Simulation summary

## bare Co(0001), ordered monolayer of the phosphonic acid C7H9O3P (R-PO(OH)2 → RPO3H* + ½ H2, R = benzyl), 3.81 molecules per nm², 2 per cell
r²SCAN+rVV10 on rev-vdW-DF2 geometries results
remark: not checked against measurements
SAM formation energy per molecule vs the unfunctionalized surface and gas-phase precursor (negative if exothermic): -2.28 eV
work function of the bare surface: 5.12 eV

## Cr segregant at the coincidence interface between Mo(110) and β-Si3N4(0001), one solute atom per 1.05 nm², matched at 15:2 surface cells, rotated by 19.5°, Si3N4 strained by 3.6% and 1.5%
RPBE results
remark: the same calculation in r2SCAN missed its lab check; an idealized interface, with no sites tried inside the Si3N4; the fracture surfaces are metastable; the parted face has a broken bond, near which the guest sits; includes a transfer of charge that parted faces wouldn't have
free-surface minus interface segregation energy per solute atom (Rice-Wang, negative = embrittling), with the solute on the Si3N4 fracture surface: -1.28 eV